Computed values

tantalum carbide (Fm-3m), Br bound to the C vacancy, bromine with 6 Ta and 12 C in its coordination shell
functional: RPBE on rescaled r²SCAN geometries
remark: not checked against measurements; the small cell strains the interstitial, raising its energy
ZPE-uncorrected E_bind(Br_i–vacancy) with attraction taken as positive: 5.24 eV
energy released when the vacancy captures an interstitial Br atom (positive if exothermic, with r²SCAN zero-point correction): 5.25 eV

isolated ruthenium atom adsorbed on pristine monoclinic HfO2(-111)
functional: HSE06//r²SCAN+rVV10
remark: the same calculation in r2SCAN+rVV10 missed its lab check on barriers; the adatom is metastable, as it's lower once it enters or rearranges the surface; it may sink or react before it hops
minimum activation energy for surface diffusion by hopping: 1.023 eV
hopping barrier in the direction with the second-lowest diffusion barrier: 1.170 eV

clean (100) surface of TiN, N atom (bonded to 2 C and Hf) of intact adsorbed Hf(NEtMe)4, at a coverage of 0.56/nm²
functional: r²SCAN on r²SCAN+rVV10 geometries
Q_Bader of N (ground state): -1.27 e

diffusion of the pair of substitutional Sb and a vacancy on Si sites along the (101) twin boundary in C54 TiSi2, with a the shortest axis and c the longest
functional: DFT-r2SCAN
remark: not checked against measurements
migration energy along [010]: 2.04 eV
migration energy along [-101]: 1.77 eV
lowest activation energy for migration along the boundary minus that in the bulk: 0.88 eV
migration barrier in the easiest direction minus the bulk's, plus the segregation energy: -0.29 eV

short-circuited Ta(110)/wurtzite Zn0.67Mg0.33O(0001)/Ta(110) capacitor, 8 cation planes thick, ordered alloy with zigzag chains of the minority cation, bcc Ta strained to the film, single domain
functional: RPBE on r²SCAN+rVV10 geometries
remark: not checked against measurements; an interface reacted; carriers spilled into the film in r2SCAN+rVV10, so barriers and fields reflect a pinned band edge, not the interface
normal component of the electric field within the film (negative if directed against the polarisation): 0.4 MV/cm

beta-gallium(III) oxide (C2/m), potassium dopant on a gallium site (K_Ga), charge -1, spin 1/2, on the Ga site with 6 O at a mean 2.00 Å, about C1 symmetry, nucleus: Ga with 4 O at 1.83 to 1.85 Å, 2.91 Å from the atom with the most spin
functional: DFT-HSE06
remark: this charge is never the stable one; the isotropic part lacks core polarization
⁶⁹Ga A-tensor eigenvalue of least magnitude: -12.6 MHz
⁶⁹Ga A-tensor eigenvalue of intermediate magnitude: -13.5 MHz
⁶⁹Ga principal hyperfine coupling constant (largest in magnitude): -14.3 MHz

reactant complex of the gas-phase abstraction Nb((CH3)3CN)(N(CH3)2)3 + OH → Nb((CH3)3CN)(CH3NCH2)(N(CH3)2)2 + H2O, calculated as a doublet
functional: PBE0-D3(BJ)//ωB97X-D3(BJ)
remark: not checked against measurements
relative enthalpy at 298 K (vs. separated reactants): -200.6 kJ mol⁻¹

chlorinated α-Al2O3(0001) with 5.1 terminal Cl and 5.1 bridging OH per nm², reaction O-H* + Si2Cl6 → O-Si(SiCl3)Cl2* + HCl (first ligand exchange; SiCl3 = trichlorosilyl), periodic cell with a 1.37 nm² cross section
functional: transition-state theory on HSE06-D3(BJ)//r²SCAN+rVV10
remark: r2SCAN+rVV10 missed its lab check on barriers
log10 of the first-order rate constant in s⁻¹ for barrier crossing from the adsorbed state at 300 °C: -13.8
log10 of the first-order rate constant in s⁻¹ for barrier crossing from the adsorbed state at 400 °C: -10.0

oxygen interstitial near the heterointerface of an amorphous ZrO2 film on amorphous Al2O3, at a depth of 5.5 Å in amorphous Al2O3 from interface 1, bonded to 2 Al + 1 O for q = 0 and to 4 Al for q = -2
functional: DFT-HSE06
remark: one site in one model; includes a wider rearrangement of the stack; not converged with the cell's size; this method missed its lab check
Fermi level above the amorphous ZrO2 VBM at which charge states 0 and -2 have equal formation energy: 1.78 eV
(0/-2) charge transition level below the CBM of amorphous ZrO2: 3.28 eV
Fermi level above the amorphous Al2O3 VBM at which charge states 0 and -2 have equal formation energy: 1.64 eV
(0/-2) charge transition level below the CBM of amorphous Al2O3: 3.80 eV

amorphous W64B20N16 with one added W atom, starting positions at the largest voids, after relaxation, mean over sites
functional: RPBE on r²SCAN geometries
remark: not checked against measurements; a learned potential made the glass
E_sol (ref. bulk W): 0.71 eV

A-type lanthana, fluorine–nitrogen defect pair (F_O–N_O), charge -1, spin 1/2, on the O site with 6 La at a mean 2.73 Å and the O site with 4 La at a mean 2.39 Å, about Cs symmetry, nucleus: O with 4 La at 2.32 to 2.46 Å, 2.46 Å from the atom with the most spin, mean of 2 alike
functional: DFT-HSE06
remark: this charge is never the stable one; the defect's images may have set the spin's place
principal component of A(¹⁷O) with the smallest absolute value: 0.92 MHz
oxygen-17 hyperfine interaction tensor eigenvalue with the middle absolute value: 0.98 MHz
¹⁷O A-tensor eigenvalue of largest magnitude: -9.45 MHz
core spin-polarisation contribution to A_iso(¹⁷O): 2.46 MHz

Hf2Si2O5N2 in non-crystalline form, reaction Hf-N + H2 → Hf-H + H-N of one molecule with one Hf-N bond, attack on Hf bonded to 5 O and 3 N, cleaving one typical 2.41 Å bond to N that carries 2 Si and 2 Hf, at 90°, 97° and 129° to that bond
functional: transition-state theory on r²SCAN+rVV10
remark: not checked against measurements; a learned potential made the glass; other bonds change too; rough, as the saddle's unstable mode wasn't resolved; the attacked bond doesn't fully break; the product is barely a minimum; no tunnelling or back reaction
pre-exponential factor including the ZPE term at 25 °C (log10 of the value in s⁻¹): 12.6
pre-exponential factor including the ZPE term at 400 °C (log10 of the value in s⁻¹): 12.4
pre-exponential factor including the ZPE term at 900 °C (log10 of the value in s⁻¹): 12.2

amorphous In-Ga-Zn oxide (In:Ga:Zn = 1:2:1), O atom (neighbours Zn at 1.87 Å (which has 4 O), Ga at 1.90 Å (3 O), In at 2.04 Å (5 O); 3.27 Å from the defect) at an O vacancy (charge 0; the missing O was bonded to 2 Ga and 1 Zn; nearest metals Zn at 1.6 Å, Ga at 1.7 Å, Ga at 2.3 Å, Ga at 2.8 Å and Zn at 3.7 Å)
functional: LAK ΔSCF on r²SCAN geometries
remark: not checked against measurements; a learned potential made the glass
O 1s BE shift vs. mean O BE of the defect-free film: -0.25 eV

zinc-blende AlAs (F-43m), Ti on Al's site, net spin 0 μB at charge +1 and 1 μB at charge 0
functional: HISS
remark: this method missed its lab check
trap level Et − Ev (+1/0): 0.47 eV
donor ionization energy (+1/0): 1.91 eV

GaN(10-10), with one OH on each top Ga and one H on each top N, after adsorbing 6.1 HCl per nm², removal of one surface atom as NH3(g), 0.99 nm² cell
functional: r²SCAN+rVV10
remark: not checked against measurements; a rebuilt layer, which a real surface needn't reach; an upper bound
removal energy at the easiest site found, with any ligands taken from the surface: 1.47 eV

amorphous InGaZnO4 with 6.9 OH per nm², band of the bend of OH bonded to Ga (the lower in wavenumber of 2 such; one mode per cell) at the reacting site before the step O-H* + Si(OEt)4 → O-Si(OEt)3* + EtOH, 1.2 nm² cell
functional: DFT-PBEsol
remark: not checked against measurements; one small patch, and a learned potential made the glass
per-cell infrared absorption intensity for light polarized normal to the surface: 23 km/mol